Simulation summary

## BaAg2Se2 (space group Pnma)
HSE06 results
calculated band gap: 1.14 eV